Simulation summary

According to HSE06 hybrid DFT, C on O's site in rutile SnO2 in P42/mnm (net spin 0 μB at charge +4 and 1 μB at charge +3, in a metastable form at charge +4 and +3) (remark: it has rearranged away from the named sites; one charge is never the lowest (negative U); the same atoms are lower as another defect; such energies were too low in their lab check) has a vertical photoionization energy (electron release from charge +3) of 2.32 eV and a vertical emission energy if radiative (hole capture at charge +3) of 0.54 eV.
At the HISS level, rhodium substituting for silicon (RhSi) in 3C-SiC (total magnetic moment 1 μB for q = 0 and 2 μB for q = -1) (remark: such values missed their lab check) shows a vertical photoionization energy (electron release from charge -1) of 0.66 eV and a vertical emission energy if radiative (hole capture at charge -1) of 2.09 eV.
At the r2SCAN meta-GGA level, a complex of interstitial hydrogen and fluorine substituting for oxygen (H_i–F_O) in α-quartz SiO2 (N↑ − N↓ equivalent to 0 μB at q = +2 and 1 μB at q = +1, higher-lying local minimum at q = +1) (remark: one charge is never the lowest (negative U); the pair isn't bound at some charges; such energies were too low in their lab check) shows a vertical photoionization energy (electron release from charge +1) of 5.53 eV and a vertical emission energy if radiative (hole capture at charge +1) of 1.08 eV.
At the HSE06 hybrid DFT level, Se on O's site in monoclinic ZrO2 in P21/c (on the O site with 4 Zr neighbours at a mean 2.21 Å, net spin 1 μB at charge +5 and 0 μB at charge +4) (remark: it has rearranged away from the named sites; one charge is never the lowest (negative U); an unsure charge correction; the host also self-traps holes; such energies were too low in their lab check) shows a vertical photoionization energy (hole release from charge +5) of 1.22 eV.
According to r2SCAN meta-GGA, In on Hf's site next to interstitial H in monoclinic HfO2 in P21/c (net spin 0 μB at charge 0 and 1 μB at charge -1) (remark: one charge is never the lowest (negative U); one charge would lose its carrier to a band; such energies were too low in their lab check) has a vertical photoionization energy (electron release from charge -1) of 0.66 eV.
According to HSE06 hybrid DFT, Al on Zr's site next to interstitial H in HfZrO4 in Pc (net spin 1 μB at charge -1 and 0 μB at charge -2, in a metastable form at charge -2) (remark: one charge is never the lowest (negative U); such energies were too low in their lab check) has a vertical photoionization energy (electron release from charge -2) of 1.06 eV.
At the HISS level, silicon substituting for aluminum (SiAl) in sapphire (Al2O3) (total magnetic moment 0 μB for q = +1 and 1 μB for q = 0) (remark: one charge is never the lowest (negative U); such values missed their lab check) shows a vertical photoionization energy (electron release from charge 0) of 4.23 eV and a vertical emission energy if radiative (hole capture at charge 0) of 5.21 eV.
At the DD-r2SCAN level, a complex of interstitial oxygen and aluminum substituting for zinc (O_i–Al_Zn) in ZnGaInO4 in P2/m (cation-ordered cell, M = 1 μB at charge 0, M = 0 μB at charge -1) (remark: one charge is never the lowest (negative U); such values missed their lab check) shows a vertical photoionization energy (electron release from charge -1) of 3.12 eV and a vertical emission energy if radiative (hole capture at charge -1) of 0.97 eV.
At the HSE06 hybrid DFT level, Sb on Ga's site in zinc-blende GaSb in F-43m (net spin 1 μB at charge +1 and 0 μB at charge 0) (remark: such energies were too low in their lab check) shows a vertical photoionization energy (electron release from charge 0) of 0.16 eV, a vertical emission energy if radiative (hole capture at charge 0) of 0.60 eV and a vertical photoionization energy (hole release from charge +1) of 0.72 eV.
At the DD-r2SCAN level, mercury substituting for titanium (HgTi) in rutile TiO2 (total magnetic moment 1 μB for q = -1 and 0 μB for q = -2) (remark: one charge is never the lowest (negative U); depends on the cell's size; the host also self-traps holes; such values missed their lab check) shows a vertical photoionization energy (hole release from charge -1) of 1.73 eV.
At the HSE06 hybrid DFT level, a complex of a gallium-site vacancy and nitrogen substituting for oxygen (VGa–NO) in monoclinic Ga2O3 (CN(Ga site) = 4 O at 1.84 Å on average, CN(O site) = 3 Ga at 1.87 Å on average, total moment 1 μ_B in the +1 charge state and 2 μ_B in the 0 charge state, using the metastable structure of the +1 charge state) (remark: it has rearranged away from the named sites; the same atoms are lower as another defect; one charge is never the lowest (negative U); such energies were too low in their lab check) shows a vertical photoionization energy (electron release from charge 0) of 3.72 eV.
At the HISS level, Sn on In's site next to a vacancy of O in bixbyite In2O3 in Ia-3 (on the In site with 6 O neighbours at a mean 2.19 Å, net spin 0 μB at charge +3 and 1 μB at charge +2) (remark: one charge is never the lowest (negative U); the pair isn't bound at some charges; such values missed their lab check) shows a vertical photoionization energy (electron release from charge +2) of 1.46 eV.
At the HSE06 hybrid DFT level, S on N's site next to Sn on Ga's site in wurtzite GaN in P63mc (net spin 0 μB at charge +2 and 1 μB at charge +1, in a metastable form at charge +2) (remark: the pair isn't bound at some charges; such energies were too low in their lab check) shows a vertical photoionization energy (electron release from charge +1) of 1.11 eV and a vertical emission energy if radiative (hole capture at charge +1) of 2.10 eV.
According to DD-r2SCAN, a nitrogen-on-boron antisite (NB) in zinc-blende BN (total magnetic moment 0 μB for q = 0 and 1 μB for q = -1) (remark: a lower electronic state was found; such values missed their lab check) has a vertical photoionization energy (electron release from charge -1) of 3.71 eV and a vertical emission energy if radiative (hole capture at charge -1) of 2.97 eV.
According to r2SCAN meta-GGA, palladium substituting for germanium (PdGe) in rutile GeO2 in P42/mnm (total magnetic moment 0 μB for q = 0 and 1 μB for q = -1) (remark: such energies were too low in their lab check) has a vertical photoionization energy (electron release from charge -1) of 1.23 eV and a vertical emission energy if radiative (hole capture at charge -1) of 1.27 eV.
At the HSE06 hybrid DFT level, Co on La's site in hexagonal La2O3 in P-3m1 (net spin 3 μB at charge -1 and 2 μB at charge -2, in a metastable form at charge -2) (remark: it has rearranged away from the named sites; such energies were too low in their lab check) shows a vertical photoionization energy (electron release from charge -2) of 2.70 eV.